Simulation summary

Compound	Symmetry	System	Functional	Remark	Minimum stable charge state [e]
2H-MoSe2	P63/mmc	Ir on Mo's site	HSE06	a charge may not be stable; a lower state may be missing; a further charge may be stable	-1
diamond cubic Si	Fd-3m	Zn on Si's site	r2SCAN with HSE06 band edges	a further charge may be stable	-2